oxygen interstitial close to the amorphous Al2O3/amorphous InGaZn4O7 interface (4.4 Å into the amorphous Al2O3 from interface 1, bonded to 3 Al at charge +2, bonded to 4 Al at charge -2) was studied in r2SCAN (remark: one site in one model; one charge is only metastable; the glass itself may hold the carrier; the defect moves or rebonds away from this site; its depth differs with its charge; the same calculation in HSE06 missed its lab check), where its (+1/0) charge transition level above the a-InGaZn4O7 VBM equals -0.04 eV.
Within HISS, chlorine interstitial close to the amorphous HfO2/amorphous InGaZn4O7 interface (3.2 Å into the amorphous InGaZn4O7 from interface 2, bonded to 3 Hf + 1 In + 1 Zn at charge +3, bonded to 2 Zn at charge -1) (remark: one site in one model; a metastable level in HSE06; the same calculation in HSE06 missed its lab check) is found to have a (0/-1) charge transition level above the a-InGaZn4O7 VBM of 1.99 eV.